DFT results

When an H atom (neighbours In at 1.89 Å (which has 4 O), In at 1.98 Å (5 O); nearest O at 2.57 and 2.62 Å) at interstitial H (charge -1; as H on metal; nearest metals In at 1.9 Å, In at 2.0 Å, Ga at 3.2 Å, Ga at 3.3 Å and Ga at 3.4 Å) in glassy InGaZnO4 is calculated with r²SCAN (remark: such values missed their lab check, which had only other elements; a learned potential made the glass; usually not the lowest form at this charge; includes a lasting rearrangement of the glass), the nuclear quadrupole coupling constant C_Q of ²H is 0.060 MHz and the asymmetry parameter of the nuclear quadrupole interaction is 0.17.